First-principles data

1. ZrPtS4 (P2/m, No. 10): PBE+D3(BJ) harmonic mean of the directional hole effective masses 0.517 m0